InGaAl2PN3 (Pm, No. 6) by DFT-PBE => energy of mixing from InGaAl2N4 and InGaAl2P4 in the Pm structure 219.1 meV/atom
ordered In0.5Ga0.5AlPN (Pm, No. 6) by DFT (LDA) (remark: doubtful: it includes the strain energy of another functional's geometry) => energy of mixing from InGaAl2N4 and InGaAl2P4 in the Pm structure 222.4 meV/atom